Simulation summary

compound, functional, remark, thermochemical threshold Eth(0 K) [eV]
gas-phase dissociative ionization e⁻ + SiH(NsBu2) → Si(NsBu2) + H⁺ + 2 e⁻, ωB97M-V//ωB97X-D3(BJ), not checked against measurements, 16.75